First-principles data

Calculations on the (100) surface of Te2Se (space group C2) (18.0 Å film) with LDA+SOC yield an ionization energy of 4.73 eV.
Calculations on a freestanding sheet of δ-gallium(II) selenide (space group P6₃mc, hexagonal) (3-layer slab) with HSE06@PBE yield an ionization energy of 5.68 eV. In the lab, GaSe (phase not stated) shows an ionisation energy of 5.4 eV.